Simulation summary

crystal  functional  remark  result
hexagonal WSe₂(0001)/tetragonal AlGaAs₂(112) [zincblende (110)] stack  r²SCAN+rVV10  -  work of separation 0.26 J/m²; shortest distance across 3.54 Å; interface dipole -0.03 eV
monoclinic NbAs₂(001)/cubic SiGe(110) stack  r²SCAN+rVV10  this method failed a lab check: work of separation  work of separation 2.64 J/m²
Rh(111) on Mo2C(111) (ζ-Fe2N structure)  r²SCAN+rVV10  -  spacing 1.56 Å
PdGa5 on InGaP2(110)  r²SCAN with HSE06 band edges  this method failed its lab check  electron barrier 0.97 eV; hole barrier 0.77 eV
monoclinic Sr₂Ru₃O₁₀(100)/orthorhombic AlInN₂(010) [wurtzite (10-10)] stack  r²SCAN+rVV10  -  shortest distance across 2.21 Å; interface dipole -1.30 eV
orthorhombic GdAlO₃(100)/SiO₂(110) [I-42d] stack  r²SCAN+rVV10 with HSE06 band edges  4f levels left out  valence offset (film less substrate) 1.42 eV; conduction offset (film less substrate) 0.43 eV
Fm-3m Xe(111) on C2/c Ta2O5(100)  r²SCAN+rVV10  -  work of separation 0.20 J/m²; shortest distance across 3.42 Å; interface dipole -0.08 eV
film of MoIr₃ on diamond(111)  r2SCAN  -  interface energy 4.12 J/m²
Be₃Hf–amorphous ZrO₂ interface  r2SCAN  a learned potential made the glass; this method failed a lab check: effective work function on HfO₂  effective work function 3.671 eV
MoSeS/HfS₂ bilayer  r²SCAN+rVV10 with HSE06 band edges  -  electron barrier from the lower sheet into the upper 0.505 eV
orthorhombic Cu₂GeTe₃(101)/trigonal HfSe₂(0001) stack  r²SCAN+rVV10  this method failed a lab check: work of separation  work of separation 0.35 J/m²
Fm-3m SrSe(100) on P63/mmc Li3As(0001)  r²SCAN+rVV10 with HSE06 band edges  -  valence offset (film less substrate) -1.60 eV; conduction offset (film less substrate) 0.26 eV